{"compound": "2H-carborundum", "system": "initially wurtzite", "method": "DFT-PBEsol", "shear modulus (VRH average) [GPa]": 184.7, "polycrystalline Young's modulus (Hill) [GPa]": 433.7, "elastic constant C11 [GPa]": 503.5, "elastic constant C12 [GPa]": 110.3, "elastic constant C13 [GPa]": 56.34, "expt.": "SiC (phase not stated): shear modulus 186 GPa, Young's modulus 480 GPa (fibre)"}
{"compound": "Nb2VMo", "space_group": "Fm-3m", "method": "rSCAN", "density of states within about 0.2 eV of the Fermi energy [states/eV per atom]": 1.248, "Fermi velocity averaged over the Fermi surface [10⁵ m/s]": 4.942}
{"compound": "KNaYScS4", "space_group": "P2/m", "method": "r²SCAN+D3(BJ)", "calculated E_gap [eV]": 2.28}
{"compound": "Mn2CoAl", "space_group": "P4mm", "method": "mTASK", "density of states within about 0.2 eV of the Fermi energy [states/eV per atom]": 0.535, "Fermi velocity averaged over the Fermi surface [10⁵ m/s]": 3.573, "degree of spin polarisation around EF [%]": -40.05, "largest on-site spin moment [Bohr magnetons]": 3.894}